r²SCAN run on LiRbGeF6 in P312, (11-20) plane strained biaxially by +3% finished: volume = 15.8 Å³/atom